DFT results

[PET-MAD-S 1.6 (machine-learned potential)] HfNb5 (C2/m) (remark: without LO-TO splitting): ω_max(Γ) = 182 cm⁻¹
[PET-MAD-S 1.6 (machine-learned potential)] geikielite (MgTiO3) (R-3), -4.5% uniaxial strain along [0001]: strain energy = 16.44 meV/atom, tension-positive uniaxial stress = -11.51 GPa
[GGA-PBEsol] AlWNb6 (Pm-3, cubic): bulk resistivity at room temperature = 44.0 uOhm cm
[LDA] CuNiIrBa (R3m, rhombohedral), biaxially strained by +1.6% in the (0001) plane: D(E) averaged from about 0.2 eV below to about 0.2 eV above EF = 0.818 states/eV per atom, average electron speed at the Fermi level = 2.121 10⁵ m/s, strain energy = 10.10 meV/atom, average in-plane normal stress (+ tensile, − compressive) = 5.035 GPa
[r²SCAN] ZnCoCa2O2Se2 (P3m1, trigonal) (remark: not the ground state): maximum local spin moment = 2.324 μ_B
[PET-OMAD-S (machine-learned potential)] L12 Cu3Pt (remark: without LO-TO splitting): ω_max(Γ) = 234 cm⁻¹
[MACE-MPA-0 (machine-learned potential)] Rh5Mg (P-62m, hexagonal), biaxially strained by +2% in the (0001) plane (remark: without LO-TO splitting): ω_max(Γ) = 270 cm⁻¹
[MACE-MPA-0 (machine-learned potential)] Al4NiLaGe2 (R-3m, rhombohedral): shear modulus (VRH average) = 35.32 GPa, aggregate Young's modulus Y (VRH) = 91.94 GPa, C11 = 131.1 GPa, C12 = 44.41 GPa, C13 = 54.43 GPa, C33 = 125.8 GPa
[r²SCAN] Sn3SrTe3Se (Amm2, orthorhombic): frequency of the lowest Γ-point optical mode (negative values denote imaginary frequencies) = -78.42 cm⁻¹
[HSE] In4PAs2Sb (P-4m2): calculated band-gap energy = 0.36 eV
[LDA] AuZn5 (P-62m), at 7.5 GPa: calculated band-gap energy = 0.00 eV
[RS-DDH] ordered Mg0.5Cd0.5S (P3m1, trigonal), uniaxially strained by -2% along [1-100]: calculated band-gap energy = 3.30 eV
[PET-MAD-S 1.6 (machine-learned potential)] In3NAs2 (P3m1, trigonal), biaxially strained by +2% in the (10-10) plane: strain energy = 7.269 meV/atom, average in-plane normal stress (+ tensile, − compressive) = 2.358 GPa
[GGA-PBEsol] Ni2RhNb (P4/mmm, tetragonal): bulk resistivity at room temperature = 10.1 uOhm cm
[LDA] Nb3As (Pm-3n, cubic): calculated band-gap energy = 0.00 eV; vs expt.: Nb3As (Ti3P type, P42/n): band gap 0 eV (a metal, no gap)
[HSE] ScNi4Cu (F-43m), at 4 GPa: frequency of the lowest Γ-point optical mode (negative values denote imaginary frequencies) = 122.3 cm⁻¹